Computed values

crystal; space group; system; theory; remark; result
monoclinic Sn3Si5; Pm; -; MACE-MPA-0 (machine-learned potential); -; volume 25.5 Å³/atom
tetragonal GaSb; I-4m2; -; r2SCAN+D3(BJ); -; volume 28.4 Å³/atom
monoclinic LiNaSi4N6; Cm; -; PET-OMat-S (machine-learned potential); -; "transverse speed of sound in a polycrystal 6.276 km/s; elastic Debye temperature 946.4 K"
monoclinic ZrLa2BaO6 (001) surface; P2_1/c; d_slab = 9.0 Å; HSE06@PBE; -; computed smallest direct gap 3.999 eV
monoclinic Ga4Al4SrBa; C2/m; -; DFT-PBE; -; "density 4.537 g/cm³; mean distance to the nearest neighbour 2.802 Å; lattice constant a 12.10 Å; lattice constant b 4.462 Å; lattice constant c 8.918 Å; β of the conventional cell 111.6 °"
monoclinic ZnHgCdS3 (010) surface; Cm; d_slab = 6.1 Å; HSE06@PBE; -; ionization potential 6.55 eV
trigonal Fe9MnTi2N3; P-3m1; -; RPBE; doubtful: it includes the strain energy of another functional's geometry; energy of mixing from MnFe3N and TiFe3N in the Pm-3m structure -48.92 meV/atom
TaCoSb; F-43m; neutral Sb vacancy, 24-atom cell; DFT-PBE; doubtful; density of states within about 0.4 eV of the Fermi level 0.527 states/eV per atom
tetragonal Al2GaInN4; P-42m; -; DFT (LDA); -; "computed widest gap near the Fermi level 1.808 eV; computed gap between filled and empty levels 1.808 eV"
BiSbSeTe2; P21/m; sheet, 2 layers; r2SCAN+rVV10; -; electron affinity 4.47 eV
hexagonal MoTiS4; P-6m2; rhenium atom occupying a molybdenum lattice site, 1-in-4 replacement; rev-vdW-DF2; -; "lattice constant a 3.232 Å; lattice constant c 12.00 Å; mean distance from the doped site to its 6 nearest neighbours 2.408 Å; change in volume per atom -1.320 %"
trigonal In3Ni2; P-3m1; neutral vacancy on the indium sublattice (11-fold site), 30-atom host supercell; DFT-PBEsol; -; "mean outward shift of the defect site's first shell of neighbours -0.089 Å; largest shift of a host atom 0.323 Å"
monoclinic Al2Ga2InAs5; Cm; neutral vacancy on the gallium sublattice (site 2 of 2), 30-atom cell, μi = μi(pure element); DFT-PBEsol; doubtful; formation energy 3.18 eV
Zr2Sn2SeS7; -; sheet; DFT (LDA); doubtful: it includes the strain energy of another functional's geometry; energy of mixing from ZrSnS4 and ZrSnSe4 as such sheets -5.281 meV/atom
orthorhombic Ta2BaO6 (100) surface; Pbam; d_slab = 6.1 Å; DFT-PBE; -; surface energy 0.84 J/m2
monoclinic Cd3Mg3SeTe5; Cm; -; DFT-PBEsol; -; computed band gap 1.38 eV